Simulation summary

CO on Ru(0001) with one hcp-hollow O per four surface Ru atoms in a (2×2) arrangement, intact molecule, surface coverage 0.99 nm^-2
functional: vdW-DF2
minimum C-Ru distance between adsorbate C and surface Ru: 1.94 Å